According to r²SCAN, Al7Ag2Y2Sr (#166) has a nearest neighbours (Ag–Al) of 2.73 Å, a nearest neighbours (Al–Al) of 2.74 Å, a nearest neighbours (Y–Al) of 3.21 Å and a nearest neighbours (Sr–Ag) of 3.24 Å. At the r²SCAN level, Zn2IrY (#62) shows a nearest neighbours (Ir–Zn) of 2.55 Å and a nearest neighbours (Y–Ir) of 2.78 Å. According to r2SCAN+rVV10, C17H16O4 (P1) has a nearest neighbours (C–H) of 1.08 Å, a nearest neighbours (C–O) of 1.36 Å and a nearest neighbours (C–C) of 1.38 Å. According to r²SCAN, GaZnMg6 (#139) has a nearest neighbours (Mg–Ga) of 2.88 Å, a nearest neighbours (Mg–Zn) of 2.88 Å and a nearest neighbours (Mg–Mg) of 3.11 Å. At the r²SCAN level, AmFr2F7 (#15) shows a nearest neighbours (Am–F) of 2.13 Å and a nearest neighbours (Fr–F) of 3.01 Å. At the r2SCAN+U+rVV10 level, V3Hg2Br8 (#12) shows a nearest neighbours (V–Br) of 2.52 Å and a nearest neighbours (Hg–Br) of 3.63 Å. At the r²SCAN level, CoHfSi (#62) shows a nearest neighbours (Co–Si) of 2.32 Å and a nearest neighbours (Hf–Si) of 2.73 Å. According to r²SCAN, Gd3Ga2 (I4/mcm) has a nearest neighbours (Ga–Ga) of 2.78 Å and a nearest neighbours (Gd–Ga) of 2.95 Å. According to r²SCAN, Zn3Cu3Ni2 (#189) has a nearest neighbours (Ni–Zn) of 2.41 Å and a nearest neighbours (Ni–Cu) of 2.58 Å. According to r²SCAN, Sn3In5Ba2 (#72) has a nearest neighbours (In–Sn) of 2.85 Å, a nearest neighbours (In–In) of 2.96 Å and a nearest neighbours (Ba–In) of 3.85 Å. According to r²SCAN, Hg4BaCs (#191) has a nearest neighbours (Hg–Hg) of 3.03 Å, a nearest neighbours (Ba–Hg) of 3.58 Å and a nearest neighbours (Cs–Hg) of 4.06 Å. At the r2SCAN+rVV10 level, ZnSb2 (#96) shows a nearest neighbours (Zn–Sb) of 2.62 Å. At the r²SCAN level, Ca2AgZn (P21/m) shows a nearest neighbours (Ag–Zn) of 2.69 Å and a nearest neighbours (Ca–Ag) of 3.16 Å. According to r²SCAN, Ag2CaBa2 (#127) has a nearest neighbours (Ag–Ag) of 3.01 Å, a nearest neighbours (Ca–Ag) of 3.49 Å and a nearest neighbours (Ba–Ag) of 3.52 Å. At the r2SCAN+rVV10 level, RbKVSeS2 (C2/m) shows a nearest neighbours (V–S) of 2.14 Å, a nearest neighbours (V–Se) of 2.29 Å, a nearest neighbours (K–S) of 3.19 Å and a nearest neighbours (Rb–S) of 3.36 Å. According to r²SCAN, Bi2ZnPd8 (#12) has a nearest neighbours (Pd–Zn) of 2.65 Å, a nearest neighbours (Pd–Bi) of 2.73 Å and a nearest neighbours (Pd–Pd) of 2.73 Å. According to r²SCAN, Sc6RuZn3 (P21/m) has a nearest neighbours (Sc–Ru) of 2.63 Å and a nearest neighbours (Sc–Zn) of 2.74 Å. According to r2SCAN+rVV10, NaRbAsS3 (#12) has a nearest neighbours (As–S) of 2.15 Å, a nearest neighbours (Na–S) of 2.87 Å and a nearest neighbours (Rb–S) of 3.24 Å. According to r²SCAN, Ni4Ca2Ge3P (#99) has a nearest neighbours (Ni–P) of 2.26 Å, a nearest neighbours (Ni–Ge) of 2.34 Å, a nearest neighbours (Ca–Ni) of 3.06 Å and a nearest neighbours (Ca–Ge) of 3.10 Å. According to r²SCAN, MnCoGa2 (I4/mmm) has a nearest neighbours (Co–Ga) of 2.62 Å and a nearest neighbours (Mn–Ga) of 2.62 Å. At the r²SCAN level, Tl2Ag2PdO6 (C2/m) shows a nearest neighbours (Pd–O) of 1.99 Å, a nearest neighbours (Ag–O) of 2.10 Å and a nearest neighbours (Tl–O) of 2.25 Å. At the r2SCAN+rVV10 level, Sr6N2Te3 (R-3c) shows a nearest neighbours (Sr–N) of 2.54 Å and a nearest neighbours (Sr–Te) of 3.42 Å. According to r²SCAN, Al5Au5Ba2 (#38) has a nearest neighbours (Au–Al) of 2.55 Å and a nearest neighbours (Ba–Au) of 3.39 Å. At the r2SCAN+rVV10 level, C24H26N4O14Zn (#2) shows a nearest neighbours (H–O) of 0.97 Å, a nearest neighbours (H–C) of 1.08 Å, a nearest neighbours (N–O) of 1.23 Å, a nearest neighbours (C–O) of 1.25 Å, a nearest neighbours (C–C) of 1.38 Å and a nearest neighbours (Zn–O) of 2.02 Å. According to r²SCAN, Sr2Pd4Ga3Bi (P-4m2) has a nearest neighbours (Pd–Ga) of 2.50 Å, a nearest neighbours (Pd–Bi) of 2.74 Å and a nearest neighbours (Sr–Pd) of 3.35 Å. According to r²SCAN, Ir4Y5Ge10 (#127) has a nearest neighbours (Ir–Ge) of 2.45 Å, a nearest neighbours (Ge–Ge) of 2.47 Å and a nearest neighbours (Y–Ge) of 2.91 Å. At the r2SCAN+rVV10 level, Ba6P2Br3Cl (C2/m) shows a nearest neighbours (Ba–P) of 3.06 Å, a nearest neighbours (Ba–Cl) of 3.22 Å and a nearest neighbours (Ba–Br) of 3.33 Å. According to r2SCAN+U, CoP4O11 (P-1) has a nearest neighbours (P–O) of 1.45 Å and a nearest neighbours (Co–O) of 2.02 Å. At the r2SCAN+rVV10 level, InCeNa2Se4 (#10) shows a nearest neighbours (In–Se) of 2.81 Å, a nearest neighbours (Ce–Se) of 2.93 Å and a nearest neighbours (Na–Se) of 2.95 Å. According to r2SCAN+rVV10, ZrSb (#194) has a nearest neighbours (Zr–Sb) of 2.86 Å. According to r2SCAN+rVV10, La5BaSb6 (#12) has a nearest neighbours (La–Sb) of 3.20 Å and a nearest neighbours (Ba–Sb) of 3.41 Å. At the r²SCAN level, Hf8N5 (#115) shows a nearest neighbours (Hf–N) of 2.15 Å.